When MnPdAs (space group P-62m) is calculated with r²SCAN, the on-site magnetic moment m_Mn is 4.12 Bohr magnetons.